First-principles data

Within r²SCAN, Ga2ZnAgBa in I-4m2, #119 is found to have an absorptive part of the interband relative permittivity at 0.5 eV of 72, an absorptive part of the interband relative permittivity at 0.75 eV of 36, an absorptive part of the interband relative permittivity at 1 eV of 24, an absorptive part of the interband relative permittivity at 1.25 eV of 21, an absorptive part of the interband relative permittivity at 1.5 eV of 18 and an absorptive part of the interband relative permittivity at 2 eV of 16.

Within r²SCAN, Ru2MgSb2 in I4/mmm, #139 is found to have an absorptive part of the interband relative permittivity at 0.5 eV of 18, an absorptive part of the interband relative permittivity at 0.75 eV of 19, an absorptive part of the interband relative permittivity at 1 eV of 17, an absorptive part of the interband relative permittivity at 1.25 eV of 13, an absorptive part of the interband relative permittivity at 1.5 eV of 15 and an absorptive part of the interband relative permittivity at 2 eV of 19.

PdRu6P4 in P-6m2, #187 was studied in r²SCAN, where its absorptive part of the interband relative permittivity at 0.5 eV equals 88, its absorptive part of the interband relative permittivity at 0.75 eV equals 55, its absorptive part of the interband relative permittivity at 1 eV equals 46, its absorptive part of the interband relative permittivity at 1.25 eV equals 32, its absorptive part of the interband relative permittivity at 1.5 eV equals 28 and its absorptive part of the interband relative permittivity at 2 eV equals 23.

ZnAu2Pd6 in C2/m, #12 was studied in r²SCAN, where its absorptive part of the interband relative permittivity at 3 eV equals 11 and its absorptive part of the interband relative permittivity at 5 eV equals 5.2.

Zr2O in P-3m1, #164 was studied in r²SCAN, where its absorptive part of the interband relative permittivity at 3 eV equals 11 and its absorptive part of the interband relative permittivity at 5 eV equals 7.6.

NiCo3 in Pm-3m, #221 was studied in r²SCAN, where its absorptive part of the interband relative permittivity at 0.5 eV equals 72, its absorptive part of the interband relative permittivity at 0.75 eV equals 41, its absorptive part of the interband relative permittivity at 1 eV equals 35, its absorptive part of the interband relative permittivity at 1.25 eV equals 24, its absorptive part of the interband relative permittivity at 1.5 eV equals 22 and its absorptive part of the interband relative permittivity at 2 eV equals 17.

Within r²SCAN, Ga2Ni2CaB in P4/mmm, #123 is found to have an absorptive part of the interband relative permittivity at 3 eV of 14 and an absorptive part of the interband relative permittivity at 5 eV of 8.7.

SnGaAu3 in P2_1/m, #11 was studied in r²SCAN, where its absorptive part of the interband relative permittivity at 0.5 eV equals 86, its absorptive part of the interband relative permittivity at 0.75 eV equals 58, its absorptive part of the interband relative permittivity at 1 eV equals 43, its absorptive part of the interband relative permittivity at 1.25 eV equals 42, its absorptive part of the interband relative permittivity at 1.5 eV equals 32 and its absorptive part of the interband relative permittivity at 2 eV equals 20.

AuPdYCa in Amm2, #38 was studied in r²SCAN, where its absorptive part of the interband relative permittivity at 0.5 eV equals 35, its absorptive part of the interband relative permittivity at 0.75 eV equals 49, its absorptive part of the interband relative permittivity at 1 eV equals 37, its absorptive part of the interband relative permittivity at 1.25 eV equals 26, its absorptive part of the interband relative permittivity at 1.5 eV equals 14 and its absorptive part of the interband relative permittivity at 2 eV equals 12.

GaPt6Sr2Ge in C2/m, #12 was studied in r²SCAN, where its absorptive part of the interband relative permittivity at 0.5 eV equals 58, its absorptive part of the interband relative permittivity at 0.75 eV equals 34, its absorptive part of the interband relative permittivity at 1 eV equals 27, its absorptive part of the interband relative permittivity at 1.25 eV equals 20, its absorptive part of the interband relative permittivity at 1.5 eV equals 20 and its absorptive part of the interband relative permittivity at 2 eV equals 18.

Within r²SCAN, IrRhY2B2N2 in P-4m2, #115 is found to have an absorptive part of the interband relative permittivity at 0.5 eV of 11, an absorptive part of the interband relative permittivity at 0.75 eV of 19, an absorptive part of the interband relative permittivity at 1 eV of 40, an absorptive part of the interband relative permittivity at 1.25 eV of 19, an absorptive part of the interband relative permittivity at 1.5 eV of 10 and an absorptive part of the interband relative permittivity at 2 eV of 10.

La3Rh4Sn13 in Pm-3n was studied in r²SCAN, where its absorptive part of the interband relative permittivity at 3 eV equals 20 and its absorptive part of the interband relative permittivity at 5 eV equals 7.9.

ordered Sr0.5Ca0.5SnAs in P4mm, #99 was studied in r²SCAN+rVV10, where its absorptive part of the interband relative permittivity at 0.5 eV equals 3.3, its absorptive part of the interband relative permittivity at 0.75 eV equals 2.5, its absorptive part of the interband relative permittivity at 1 eV equals 3.9, its absorptive part of the interband relative permittivity at 1.25 eV equals 11, its absorptive part of the interband relative permittivity at 1.5 eV equals 7.7 and its absorptive part of the interband relative permittivity at 2 eV equals 9.4.

Sn4IrRh2 in C2/m, #12 was studied in r²SCAN, where its absorptive part of the interband relative permittivity at 0.5 eV equals 27, its absorptive part of the interband relative permittivity at 0.75 eV equals 24, its absorptive part of the interband relative permittivity at 1 eV equals 21, its absorptive part of the interband relative permittivity at 1.25 eV equals 19, its absorptive part of the interband relative permittivity at 1.5 eV equals 18 and its absorptive part of the interband relative permittivity at 2 eV equals 18.

Pd3Al2 in I4/mmm was studied in r²SCAN, where its absorptive part of the interband relative permittivity at 3 eV equals 5.9 and its absorptive part of the interband relative permittivity at 5 eV equals 5.6.

Within r²SCAN, Ga6CuMg2 in C2/m, #12 is found to have an absorptive part of the interband relative permittivity at 0.5 eV of 139, an absorptive part of the interband relative permittivity at 0.75 eV of 89, an absorptive part of the interband relative permittivity at 1 eV of 58, an absorptive part of the interband relative permittivity at 1.25 eV of 46, an absorptive part of the interband relative permittivity at 1.5 eV of 44 and an absorptive part of the interband relative permittivity at 2 eV of 24.